r²SCAN+rVV10 with HSE06 band edges gives a LaOBr/MoxW1−xTe2 (x = 0.75) heterobilayer (remark: this method failed a lab check: barrier for holes) a barrier height for holes going from Mo0.75W0.25Te2 to LaOBr of 2.94 eV.